| compound | symmetry | method | result |
|---|---|---|---|
| GaMg$_2$Pd | P6$_3$/mmc | DFT-r2SCAN | EFG V$_{zz}$ (Mg) -0.44 ×10²¹ V/m²; EFG asymmetry (Mg) 0.00; absolute value of eQV_zz/h at the magnesium nucleus 2.14 MHz; Mg NQR frequency ν$_{NQR}$ (highest line) 0.641 MHz; EFG V$_{zz}$ (Ga) 13.2 ×10²¹ V/m²; EFG asymmetry (Ga) 0.00 |
| Cu$_3$Sb$_4$Sr$_2$Zn | P$\bar{4}$m2 | DFT-r2SCAN | shortest Cu–Sb bond length 2.57 Å; shortest Zn–Sb bond length 2.73 Å; shortest Sr–Sb bond length 3.48 Å |
| AlPt$_2$SbZr$_2$ | I$\bar{4}$2d | DFT-r2SCAN | 5s orbital population per Sb atom (occupied states) 1.6; occupied Sb 5s band center relative to the valence band maximum -9.93 eV; 5p orbital population per Sb atom (occupied states) 3.6; occupied Sb 5p band center relative to the valence band maximum -3.36 eV |
| Pt$_2$RhTi | P4/mmm | DFT-r2SCAN | Fermi-level density of states 0.65 per eV per atom |